Compound & Space group & Theory & E_f [eV per atom] \\
\hline
Cd₃Zn₂Te₅ & Cm & DFT (PBEsol) & -0.4 \\